Simulation summary

Calculations on omega-Nb [P6/mmm] (+3% uniaxial strain along [1-100]) with rMS-RPBEl yield an average DOS within approximately ±0.2 eV of the Fermi level of 0.988 states/eV per atom, an average Fermi velocity of 4.414 10⁵ m/s, a strain energy per atom of 7.666 meV atom⁻¹ and a uniaxial stress (tension positive) of 4.721 GPa. With HSE12, we obtain for AgIr7 [P4/mmm] an average DOS within approximately ±0.2 eV of the Fermi level of 0.648 states/eV per atom. Calculations on PbGe9 [R3m] with HSE06 yield an average DOS within approximately ±0.2 eV of the Fermi level of 0.043 states/eV per atom. Calculations on tetragonal Mo₄CoP [I422] with optB88-vdW yield an average DOS within approximately ±0.2 eV of the Fermi level of 0.993 states/eV per atom.